With DFT (r2SCAN), we obtain for hexagonal HfOsGe (P-62m) (remark: not checked against measurements; the phonons aren't converged; the lattice has imaginary phonons at 295 K in one or more functionals) a ρλ along the a axis at constant λ of 38.7 ×10⁻¹⁶ Ω m², a (ρ₀λ)_c, constant mean free path of 7.37 ×10⁻¹⁶ Ω m² and a ρλ averaged over directions at constant λ of 16.0 ×10⁻¹⁶ Ω m².
With hybrid DFT (HSE06), we obtain for the C vacancy (V_C) near the SiO2/4H-SiC(1-100) interface (in 4H-SiC, 1.2 Å from interface 2, site coordinated by 4 Si) (remark: one site in one model; this method missed its lab check) a spacing of the (q/q−1) and (q+1/q) charge transition levels, U_eff = ε(q/q−1) − ε(q+1/q), at q = 0 of 1.66 eV.
With r²SCAN molecular dynamics, we obtain for one impact of a neutral 25 eV Ar atom on bare amorphous InGaZnO4 (incident along the normal, on a line that passes 0.86 Å from O 2.0 Å below the top and 1.02 Å from Zn 2.0 Å below the top, slab at 0 K, at the moment of the greatest force on the projectile) (remark: one trajectory, not a mean; a learned potential made the glass) a projectile force F_proj of 41.3 eV/Å, an instantaneous distance of the projectile from the nearest zinc atom of 1.55 Å, a projectile depth d below the host's uppermost atom (d < 0 above it) of 0.96 Å and a projectile kinetic energy Ek of 5.22 eV.
With DFT (r2SCAN), we obtain for an O atom (bonded to 1 In and 2 Ga; 3.44 Å from the defect) at an O vacancy holding one H (charge -1; as H on metal; the missing O was bonded to 1 In and 2 Ga; nearest metals Ga at 1.6 Å, Ga at 2.0 Å, In at 2.2 Å, Ga at 3.3 Å and Ga at 3.3 Å) in amorphous In-Ga oxide (In:Ga = 1:5) (remark: not checked against measurements; a learned potential made the glass; metals trap two of the electrons, and in HSE06 such forms are almost never as stable as charge +1; without the cell's charged background, about 0.2 eV higher per unit of positive charge; with the core hole its sign may differ) an initial-state O 1s core-level binding energy shift relative to the O average in the defect-free film of -0.04 eV and an O 1s BE shift (initial state only, same atom, defective minus pristine) of -0.24 eV.
Calculations on interstitial H (charge -1; 3.1 Å into the amorphous Al2O3 from the interface; nearest its centre are H at 0.0 Å, Al at 1.6 Å and O at 2.5 Å) in a stack of a-ZrO2/a-Al2O3 stack with PBEsol on HSE06 geometries (remark: atoms' shifts narrowly missed their lab check; one small model of the interface; includes a wider rearrangement of the stack) yield a defect-induced initial-state Al 2p CLS of a single atom at 1.6 Å from the centre of the defect of -0.72 eV, an initial-state O 1s core-electron binding energy shift (ΔCEBE) induced by the defect on one atom lying 2.5 Å from its centre, the lower in value of 2 classes at that radius of -0.32 eV, an initial-state O 1s core-electron binding energy shift (ΔCEBE) induced by the defect on one atom lying 2.5 Å from its centre, the higher in value of 2 classes at that radius of -0.20 eV, an initial-state contribution to the defect-induced O 1s binding-energy shift ΔEB of an individual atom 2.6 Å from the defect center (algebraically 3rd highest of 3 distinct shifts at that distance) of -0.62 eV, an initial-state O 1s BE shift due to the defect for the atom with the 2nd highest of 3 distinct values 2.6 Å from its center of -0.28 eV and an initial-state O 1s core-electron binding energy shift (ΔCEBE) induced by the defect on one atom lying 2.6 Å from its centre, the highest in value of 3 classes at that radius of 0.11 eV.
With DFT (r2SCAN), we obtain for an isolated [100] nanowire with a diameter of 0.42 nm, made of orthorhombic ZrSi2 (Cmcm) (3 atoms per unit cell, composition ZrSi2) (remark: not checked against measurements; magnetic here, unlike the bulk, perhaps spuriously) an energy ΔE above the bulk crystalline phase (T = 0 K) of 2.191 eV/atom and an energy relative to bulk, normalised to the nominal surface area (T = 0 K) of 2.18 J/m^2.
With PBEsol on HSE06 geometries, we obtain for an O vacancy with added H (charge +3; 0.9 Å into the amorphous In3GaZn2O8 from the interface; nearest its centre are H at 0.0 Å, O at 1.0 Å and O at 1.6 Å) in a stack of a-Al2O3/a-In3GaZn2O8 stack (remark: atoms' shifts narrowly missed their lab check; one small model of the interface; includes a wider rearrangement of the stack; atoms move off their sites; the passivant doesn't stay bonded at the defect) a defect-induced initial-state O 1s CLS of a single atom at 1.0 Å from the centre of the defect of 1.97 eV, a defect-induced initial-state O 1s CLS of a single atom at 1.6 Å from the centre of the defect of 0.73 eV, a defect-induced initial-state Zn 2p CLS of a single atom at 2.4 Å from the centre of the defect of 0.76 eV, a defect-induced initial-state Ga 2p CLS of a single atom at 2.5 Å from the centre of the defect of 0.91 eV, a defect-induced initial-state Ga 2p CLS of a single atom at 2.6 Å from the centre of the defect of 0.97 eV and a defect-induced initial-state O 1s CLS of a single atom at 2.6 Å from the centre of the defect of 1.58 eV.
With optB88-vdW//rev-vdW-DF2, we obtain for CH3Cl* → CH3* + Cl* on the Si-terminated Mo5Si3(110) surface (remark: the same calculation in rev-vdW-DF2 missed its lab check) an intrinsic activation energy of the surface step, from the adsorbed reactant of 0.32 eV and a transition-state energy relative to the gas-phase reactant of -0.14 eV.
Calculations on solid C7H16BN (SMILES [BH3-][N+]12CCC(CC1)CC2) (molecular crystal, space group P213, 4 formula units per primitive cell) with rev-vdW-DF2 (remark: this method missed its lab check on differences between like compounds; this functional's sublimation energies depend on the pseudopotentials) yield a magnitude of the static lattice energy (vibrations neglected) of 96.8 kJ/mol, an enthalpy of sublimation at 298 K of 91.6 kJ/mol, a ΔE (crystal → unrelaxed gas-phase molecules) of 98.6 kJ/mol and an energy change upon gas-phase geometry optimization of a molecule extracted from the crystal of -1.7 kJ/mol.
Calculations on an S atom (in SH; bonded to H, and to 2 Ti of the surface) of the adsorbed product of the step H2S → SH* + H* (H2S dissociates at a bond to H) on bare TiN(100) (coverage 0.86 per nm²) with r²SCAN on r²SCAN+rVV10 geometries (remark: the product may have lower forms) yield a net Bader charge of the sulfur atom in the ground state of -0.51 e, a final-state Bader charge of S, including the core-hole charge of -0.40 e and an increase in the adsorbate's Bader electron population with the core hole (an overestimate of the charge transfer) of 0.47.
With B3LYP-D4/C-PCM, we obtain for the second transition state for cleavage of the Y–O bond in the Y2O3 cluster model YF2(H2O)-OY(OH)2(H2O) by HF2⁻ in water (3 further explicit waters, etchant at 1 mol/L, a path on which the metal first binds the new group; at this point: Y-F forms) a magnitude of the unstable-mode frequency of 89 1/cm.
Calculations on a shorted capacitor of polar (Pca21) Hf0.5Zr0.5O2 (001) between O-ended IrO2(100) electrodes (8 cation planes thick, ordered alloy, rutile IrO2 strained to fit the film, abrupt single-domain model, polarization counted from cubic fluorite, with 1/2 O added for each outermost cation at its top interface, polarized toward the top interface) with TASK on r²SCAN+rVV10 geometries (remark: not checked against measurements; an electrode reconstructed) yield an electric field across the film thickness (negative when opposing the polarisation) of 4.4 MV/cm.
With hybrid DFT (HSE06), we obtain for interstitial H near the interface of SiO2 on Si0.75Ge0.25(110) strained to Si (0.2 Å deep in Si0.75Ge0.25 from interface 1, bonded to 1 Si in the +1 charge state and to 1 Si in the -1 state) (remark: one site in one model; its rebonding leaves an atom further out short of a bond; its depth differs with its charge; this method missed its lab check; includes rebonding) a ΔQ (+1/-1) of 14.1 amu^½ Å.
Calculations on the gas-phase dissociation Ni(OH)(dmamp)⁺ → Ni(OH) + dmamp⁺ (rearranged) (dmamp: 1-dimethylamino-2-methyl-2-propoxo) with ωB97M-V//ωB97X-D3(BJ) (remark: not checked against measurements) yield a 0 K dissociation energy of 1.02 eV.
Calculations on the reaction Ge-H* + AlMe3 → Ge-AlMe2* + CH4 (ligand exchange on a hydrogen-ended surface) on Ge(111), with one H on each top Ge atom (A = 1.25 nm² per surface cell) with transition-state theory on HSE06-D3(BJ)//r²SCAN+rVV10 (remark: not checked against measurements) yield a log10 of the rate in s⁻¹ per unoccupied site for gas-phase reactant at 1 Torr crossing the barrier at 100 °C of -4.5, a log10 of the rate in s⁻¹ per unoccupied site for gas-phase reactant at 1 Torr crossing the barrier at 200 °C of -3.5, a log10 of the rate in s⁻¹ per unoccupied site for gas-phase reactant at 1 Torr crossing the barrier at 300 °C of -2.9, a log10 of the rate in s⁻¹ per unoccupied site for gas-phase reactant at 1 Torr crossing the barrier at 400 °C of -2.4, a base-10 logarithm of the rate constant (s⁻¹) at 100 °C, with the adsorbed state as the initial state of 0.1 and a base-10 logarithm of the rate constant (s⁻¹) at 200 °C, with the adsorbed state as the initial state of 2.5.
Calculations on an interstitial Pt atom in fluorinated silicate glass (SiOF) containing 7% F (0 charge state, average over supercells) with DFT (r2SCAN) (remark: not checked against measurements; the glass is a bond-switching model) yield an Em (10 Å, from lowest-energy site) of 1.39 eV.
With r²SCAN+rVV10, we obtain for a single Sn adatom at an A step (with a square microfacet) of Pt(111) (remark: the slab's magnetism may be an artefact) an energy at the lower step edge relative to the terrace of -0.755 eV.
With DFT (r2SCAN), we obtain for an O atom (neighbours Ga at 2.11 Å (which has 6 O), In at 2.12 Å (5 O), In at 2.18 Å (5 O), In at 2.31 Å (4 O); 3.44 Å from the defect) at an O vacancy holding one H (charge -1; as H on metal; the missing O was bonded to 2 In and 1 Ga; nearest metals In at 1.6 Å, Ga at 1.8 Å, In at 2.2 Å, In at 3.5 Å and In at 3.5 Å) in amorphous oxide of In and Ga in the atomic ratio 2:1 (remark: such values missed their lab check; a learned potential made the glass; it may ionize in a larger cell; metals trap two of the electrons, and in HSE06 such forms are almost never as stable as charge +1) a NQCC C_Q for ¹⁷O of -2.39 MHz and an EFG asymmetry parameter η of 0.82.
With LAK on r²SCAN geometries, we obtain for an H atom (neighbours Ga at 1.69 Å (which has 3 O), Zn at 1.83 Å (4 O); nearest O at 2.60 and 2.81 Å) at an O vacancy holding one H (charge 0; as H on metal; the missing O was bonded to 1 Ga and 2 Zn; nearest metals Ga at 1.7 Å, Zn at 2.0 Å, Zn at 2.1 Å, Ga at 2.9 Å and Zn at 3.3 Å) in amorphous Ga-Zn oxide (Ga:Zn = 1:1) (remark: not checked against measurements; a learned potential made the glass; it may ionize in a larger cell; this form is never the stable one in HSE06) a ¹H isotropic hyperfine coupling constant of 110 MHz, a ¹H HFCC (smallest-magnitude principal component) of 108 MHz, a ¹H A-tensor principal value (middle by absolute value) of 108 MHz and a ¹H hyperfine interaction along the principal axis of strongest coupling of 115 MHz.
Calculations on Hf(Ga)–Li(Ga) in β-Ga2O3 (most stable geometry for each charge state) with hybrid DFT (HSE06) (remark: the supercell may bias an open shell's anisotropy; not checked against measurements) yield a (0/-1) charge transition level above the VBM at -1.5% hydrostatic volume change of 1.151 eV, a (0/-1) charge transition level above the VBM at +1.5% hydrostatic volume change of 1.156 eV, a Fermi level above EV at which the stable charge state changes between 0 and -1, with -2% biaxial strain in the (001) plane of 1.129 eV, a Fermi level above EV at which the stable charge state changes between 0 and -1, with +2% biaxial strain in the (001) plane of 1.060 eV, a defect level E(0/-1) − Ev, uniaxially stressed along [100] to -1% strain of 1.148 eV and a defect level E(0/-1) − Ev, uniaxially stressed along [100] to +1% strain of 1.155 eV.
Calculations on an H atom (neighbours Zn at 1.62 Å (which has 3 O), Zn at 1.85 Å (4 O); nearest O at 2.73 and 2.84 Å) at an O vacancy holding one H (charge -1; as H on metal; the missing O was bonded to 1 In and 2 Zn; nearest metals Zn at 1.7 Å, Zn at 1.9 Å, In at 2.1 Å, Zn at 3.3 Å and Zn at 3.5 Å) in amorphous oxide of In and Zn in the atomic ratio 1:1 with HSE06 on r²SCAN geometries (remark: such values missed their lab check, which had only other elements; a learned potential made the glass; it may ionize in a larger cell; metals trap two of the electrons, and in HSE06 such forms are almost never as stable as charge +1) yield a quadrupolar coupling C_Q(²H) of 0.064 MHz and an EFG asymmetry parameter η of 0.19.
With DFT (r2SCAN), we obtain for the 17 O atoms (those within 4 Å of the defect) at an O vacancy holding two H (charge 0; as two H on metals; the missing O was bonded to 4 Zn; nearest metals Zn at 1.8 Å, Zn at 2.1 Å, Zn at 2.4 Å, Zn at 2.8 Å and Ga at 3.4 Å) in In-Ga-Zn oxide (amorphous, 1:3:6 metal atomic ratio) (remark: not checked against measurements; a learned potential made the glass) an average initial-state O 1s core-level binding energy shift relative to the same atoms in the defect-free structure of 0.08 eV.
With ωB97X-D3(BJ), we obtain for gaseous NbF4(OiPr) (name: tetrafluoro(isopropoxo)niobium) an energy of zero-point vibrations of 2.942 eV.
Calculations on the reaction O-AlBr2* + NH3 → O-AlBr(NH2)* + HBr (co-reactant's ligand exchange; following O-H* + AlBr3 → O-AlBr2* + HBr; the grafted Al is bonded to one O and one OH of the surface) on (101)-oriented alpha-cristobalite SiO2 with a silanol number of 4.9 OH/nm2 (all single silanols) (in-plane supercell area of 1.63 nm²) with rev-vdW-DF2//r²SCAN+rVV10 (remark: not checked against measurements) yield an energy of reaction ΔEr at the most favourable site studied (reactants and products both separated) of 0.64 eV.